DFT results

Calculations on MoPd2Pt2W (space group No. 25) with rSCAN yield a density of states N(E) averaged over approximately EF ± 0.4 eV of 0.569 states/eV per atom.

Calculations on a neutral aluminum vacancy in Al2As7Ga2In3 (space group No. 119) (28-atom cell, from the pure elements) with DFT-PBEsol yield a defect formation enthalpy ΔHf of 3.6 eV.

Calculations on a C5TaTi4(0 0 1) slab (space group No. 87) (6.5 Å film) with DFT-HSE06 (remark: doubtful: it includes the strain energy of another functional's geometry) yield an E_surf of 1.8 J m-2.

With revTPSS, we obtain for tin on the silicon site in alpha-quartz O2Si (1 in 9) (remark: doubtful: it includes the strain energy of another functional's geometry) a ΔE_sub of 4.6 eV.